Within PBE, Cu3Au-type VPt3 is found to have a wavenumber of the lowest-lying optical phonon at the Brillouin zone centre (negative if imaginary) of 110.3 cm-1.
Within HSE06, a sheet of vanadium bromide (VBr3) (+1% biaxial strain in its plane) is found to have a CBM depth below vacuum of 4.97 eV.
Within PBE, hafnium zirconium titanium oxide (HfZrTi2O8) (C2/m) (+0.5% biaxial strain in the (100) plane) is found to have an orientationally averaged effective hole mass (harmonic average) of 1.935 mₑ.
Within rVV10, WMoSTe3 (P3m1) is found to have a formation energy per atom of -0.22 eV atom⁻¹.
MoSSe (P-6m2) was studied in PBE+D3(BJ), where its computed smallest direct gap equals 0.858 eV.
Sc4InN5 (I4/mmm) was studied in PET-OMat-S+D3(BJ) (machine-learned potential), where its wavenumber of the lowest-lying optical phonon at the Brillouin zone centre (negative if imaginary) equals 109.6 cm-1.
low quartz (SiO2) was studied in PBE (remark: doubtful), where its orientationally averaged effective hole mass (harmonic average) equals 3.463 mₑ.
Within HSEsol, a sheet of molybdenum tungsten selenide (MoW3Se8) is found to have a CBM depth below vacuum of 3.52 eV.
chromium molybdenum nitride (Cr4MoN5) (P-6m2) was studied in PET-OMat-S (machine-learned potential), where its incompressibility equals 353 GPa.
In experiments on MnSi (P213), the saturation moment per atom is 0.2 μB (magnetization measurement). Within PBEsol, FeSi-type MnSi is found to have a net spin moment of 0.49 μB per atom.
In the lab, unstrained ZnO (P63mc) shows a band gap of 3.2 eV (bulk). zincite (ZnO) (+0.8% uniaxial strain along [1-100]) was studied in PBE+U, where its computed band gap E_g equals 1.43 eV.
strontium indium vanadium oxide (Sr2InVO6) (Fm-3m) was studied in r2SCAN, where its D_calc equals 5.726 g/cm³, its mean nearest-neighbour distance equals 2.085 Å, its unit cell dimension a equals 7.973 Å and its ⟨d⟩ from the V site to its 6 NNs equals 1.870 Å.
Within r²SCAN+rVV10, tungsten vanadium sulfide (WVS4) (P-6m2) is found to have a mean density of states in a window of roughly ±0.2 eV centred on E_F of 0.123 states/eV per atom, a DOS spin polarization near E_F of -55.81 % and a maximum local spin moment of 1.001 Bohr magnetons.
Within PBEsol, IrCo2Al (Immm) (-0.5% uniaxial strain along [100]) is found to have a net spin moment of 0.83 μB per atom.
Within r²SCAN+D3(BJ), MgCdPI (P3m1) (+1% biaxial strain in the (0001) plane) is found to have a strain energy per atom of 1.936 meV atom⁻¹ and a half-trace of the in-plane stress tensor (compression negative) of 1.010 GPa.
Within PET-OMat-S (machine-learned potential), hexagonal close-packed La (+1% biaxial strain in the (0001) plane) is found to have a strain energy per atom of 0.822 meV atom⁻¹ and a half-trace of the in-plane stress tensor (compression negative) of 0.335 GPa.